δ-Pd2Al3 (P-3m1), V substituting for Pd, 1 in 18
functional: MS-PBEl
density of states within about 0.4 eV of the Fermi level: 0.275 states/eV per atom
spin polarisation near the Fermi level: 2.59 %
net spin moment of the cell: 3.307 μB
largest spin moment on one atom: 2.376 μB

AlIrSc2 (P4/mmm), (110) surface plane, 9.3 Å film
functional: r2SCAN
work function: 4.0 eV

Ni3Pd2Co2 (Imm2), (100) surface plane, 6.4 Å film
functional: EAM (force field)
surface energy: 1.9 J/m2

In4Al3As6Sb (Cm), Zn substituting for In (site 1 of 4), 1 in 12
functional: SevenNet-0 (machine-learned potential)
substitution energy: -0.1 eV

Sn4PbS5 (I4), (100) surface plane, 18.3 Å film
functional: r2SCAN
surface energy: -0.1 J/m2

La8AsSe4S3 (R-3m), Y atom occupying a La lattice site (next to 3 S and 3 Se), 1 in 16
functional: rMS-RPBEl
substitution energy: 0.5 eV

MgLiCsS2 (I-4m2)
functional: DSH
computed widest gap near the Fermi level: 5.484 eV
computed gap between filled and empty levels: 5.484 eV

CoFeTe4 (P2/m)
functional: r2SCAN
net moment: 0.3 μB/atom